DFT results

Formula; Space group; Method; Result; experimental value
Mn₄GaGe; No. 10; r²SCAN; "density ρ 6.95 g/cm³; decomposition energy (negative if stable) 35 meV per atom; E_coh 3.43 eV per atom; DOS at the Fermi level 0.56 per eV per atom"; -
MgSiO₃; No. 4; SCAN; density ρ 2.47 g/cm³; MgSiO3 (phase not stated): density 3.19 g/cm³ (monoclinic)
Cu₂MnHfS₄; No. 9; r2SCAN+rVV10; "density ρ 5.70 g/cm³; decomposition energy (negative if stable) 8 meV per atom; E_coh 4.87 eV per atom"; -
AgMnSbO₄F₂; No. 14; r2SCAN+U+rVV10; "density ρ 5.95 g/cm³; decomposition energy (negative if stable) 15 meV per atom"; -
Li₂₃PdTe₁₂; No. 115; r²SCAN; "density ρ 3.64 g/cm³; decomposition energy (negative if stable) 28 meV per atom; E_coh 3.01 eV per atom; DOS at the Fermi level 0.12 per eV per atom"; -
SrLa₂MnO₆; No. 2; r2SCAN+U; "density ρ 6.31 g/cm³; decomposition energy (negative if stable) 9 meV per atom"; -
MgZnBeS3; R3m; r2SCAN+rVV10; "density ρ 2.89 g/cm³; decomposition energy (negative if stable) 103 meV per atom; E_coh 3.97 eV per atom"; -
MnRhSi; P-62m; r²SCAN; "density ρ 7.45 g/cm³; E_coh 5.17 eV per atom; DOS at the Fermi level 0.25 per eV per atom"; -
InZrTaN4; Pnma; r²SCAN; "density ρ 7.84 g/cm³; E_coh 5.97 eV per atom"; -
HfZr2C; R3m; r²SCAN; "density ρ 8.34 g/cm³; decomposition energy (negative if stable) 39 meV per atom; E_coh 6.87 eV per atom; DOS at the Fermi level 0.53 per eV per atom"; -
NbRuIn₂Sn₃; No. 69; r²SCAN; "density ρ 8.31 g/cm³; decomposition energy (negative if stable) 93 meV per atom; E_coh 3.98 eV per atom; DOS at the Fermi level 0.55 per eV per atom"; -
MgIn2SiN4; P42/nnm; r²SCAN; "density ρ 5.32 g/cm³; decomposition energy (negative if stable) 306 meV per atom; E_coh 4.22 eV per atom"; -